DFT results

Formula & Space group & System & Functional & Remark & Result \\
\hline
Ti$_3$Al & Pmmn & dilute Cu solute & r2SCAN & it replaces Al & heat of solution at saturation 0.52 eV; change of volume -4.4 Å³ per solute atom \\
Sr$_2$MgSb$_2$ & Cmc2$_1$ & interstitial Sr ($\mathrm{Sr_{i}}$) & HSE06 & - & transition level above valence band (+2/+1) 1.28 eV; transition level below conduction band (+2/+1) 0.08 eV; transition level above valence band (+1/0) 1.34 eV; transition level below conduction band (+1/0) 0.02 eV \\
Tl$_2$Sn$_2$S$_3$ (100) surface & C2/c & top layer a half-occupied layer of S, then TlSn, from the bulk band edges & r²SCAN+rVV10 & - & electron affinity 4.28 eV \\
monoclinic HfO$_2$ & - & Lu–Y complex ($\mathrm{Lu_{Hf}}$–$\mathrm{Y_{Hf}}$) & HSE06 & the host may rearrange around Lu_Hf–Y_Hf(+2); the host may rearrange around Lu_Hf–Y_Hf(+1) & transition level above valence band (+2/+1) 0.22 eV; transition level below conduction band (+2/+1) 5.46 eV \\